Task: estimate the transition-state theory on HSE06-D3(BJ)//r²SCAN+rVV10 result for the reaction N-H* + Hf(NMe2)4 → N-Hf(NMe2)3* + HNMe2 (Hf(NMe2)4 = tetrakis(dimethylamido)hafnium) at a full inhibitor layer of pivalic acid (bound by tBuCOOH + NH2* → C5H9O2* + NH3; 3.4 per nm²), less one molecule per cell, on non-crystalline Si3N4 with 4.3 surface NH2 and 4.3 surface NH per square nanometer (1.16 nm² periodic slab, gas held at 10 Pa) (remark: not checked against measurements; its edge-sharing tetrahedra may be unusually reactive; one patch of a glass that a learned potential made; the slab has a lower form; with estimated vibrations).
Answer: Arrhenius activation energy of the reaction from the adsorbed state at 250 °C 2.60 eV, log10[k(250 °C)/s⁻¹] for the adsorbed precursor state reacting -16.5, lg(k_rev/s⁻¹), T = 250 °C 9.3 and log10 of the reactive uptake coefficient at 250 °C -28.7

Task: estimate the transition-state theory on ωB97M-V//r²SCAN+rVV10 result for the reaction Ru(PhEt)(Et-chd) → Ru(PhEt)* + Et-chd (with further changes of bonds; Ru(PhEt)(Et-chd) = (1-ethyl-1,4-cyclohexadiene)(ethylbenzene)ruthenium) on amorphous SiO2 with 4.1 OH per nm² (1.45 nm² cell, gas at 10 Pa) (remark: r2SCAN+rVV10 missed its lab check on sticking probabilities; a higher saddle may lie on the way; a lower path may exist; one patch of a glass that a learned potential made; other bonds change too; the adsorbed and transition states count from slightly different forms of the surface; the products lie above the transition state; the slab has a lower form).
Answer: Arrhenius activation energy of the reaction from the adsorbed state at 250 °C 1.63 eV and log10[k(250 °C)/s⁻¹] for the adsorbed precursor state reacting -2.9